DFT results

MnZr(BO3)2 (space group R-3) was studied in r²SCAN+U, where its modulus of elasticity in shear equals 67 GPa and its E-modulus equals 174 GPa.
Within RPBE, the (010) surface plane of Mn2Co3Al (space group Cmmm) is found to have a RPBE E_ads(N2, molecular) of -0.39 eV.
Within HSE, CaAg2O4 (space group I4_1/a) is found to have a calculated direct band gap of 2.70 eV, a calculated band gap with SOC of 2.59 eV, a volumetric mass density of 5.98 g/cm^3 and a signed distance to the hull of all other phases (positive above) of 64 meV per atom.
Within r²SCAN, HfMoO4 (space group C2/m) is found to have a net magnetization of 0.00 μB per atom.
Within DFT-LDA, the (001) surface plane of Mg3Rh3Ga (space group I4mm) is found to have a specific surface energy of 0.58 J m⁻².
Within r²SCAN, Ca2Pd2Sn (space group Fdd2) is found to have a volumetric mass density of 5.90 g/cm^3, a signed distance to the hull of all other phases (positive above) of -5 meV per atom, a cohesive energy per atom of 3.94 eV per atom and a N(EF) of 0.20 per eV per atom.
KNa2ErI6 (space group C2) was studied in r²SCAN+rVV10, where its volumetric mass density equals 4.28 g/cm^3 and its signed distance to the hull of all other phases (positive above) equals 25 meV per atom.
Within r²SCAN, the (011) surface of SrCuScTe3 (space group Cmcm) is found to have an IP of 4.80 eV.